Calculated properties

When Al2Ga2N3P [No. 8] (+1.2% axial strain in the [010] direction) is calculated with PBE, the longest Ga–X distance (X = first-shell neighbor) is 2.231 angstrom and the mean ε_trans is -0.302 %.

When ordered Ga0.75Al0.25As [No. 6] (+1% (001) biaxial strain) is calculated with PBEsol, the longest Ga–X distance (X = first-shell neighbor) is 2.481 angstrom and the relative change in the (001) interplanar spacing is -0.430 %.